DFT results

compound, symmetry, system, method, remark, result
F34 Fe7 Sn7, C2/m, -, PBEsol0, not the ground state, largest local spin magnetic moment μ_spin 4.195 μ_B
Ni2BiSbO8, Imm2, -, LDA, -, electronic DOS in a window of about ±0.4 eV centered on the Fermi energy 0.387 states/eV per atom; spin polarisation near the Fermi level -33.70 %; largest local spin magnetic moment μ_spin 0.739 μ_B
Ga3 In2 P4 Sb1, R3m, [11-20] axis strained uniaxially by -3%, r²SCAN, -, ΔE vs. the undeformed cell 7.341 meV per atom; axial stress under uniaxial loading (tensile positive) -3.253 GPa
Cu1 Ga2 Rh4 Zn1, P4/mmm, -, MS2, -, electronic DOS in a window of about ±0.2 eV centered on the Fermi energy 0.544 states/eV per atom